amorphous SiO₂ with 4.1×10¹⁴ OH/cm², reaction O-H* + Ru(chd)(CO)3 → O-Ru(CO)3(chd·H)* (Ru(chd)(CO)3 = tricarbonyl(1,3-cyclohexadiene)ruthenium) at a full inhibitor layer of acetic acid (bound by AcOH + OH* → C2H3O2* + H2O; 3.4 per nm²), A = 1.45 nm² per cell by r²SCAN+rVV10 (remark: one patch of a glass that a learned potential made; the slab has a lower form) → TS bond length of the reacting H–C pair 1.44 angstrom, TS bond length of the reacting Ru–O pair 2.32 angstrom, TS bond length of the reacting O–H pair 1.32 angstrom, TS bond length of the reacting Ru–C pair 2.26 angstrom